Within HSE06, a (001) film of Au3Ga2Al (about 10 Å thick ({001} on the underlying tetragonal axes)) is found to have a WF of 4.0 eV.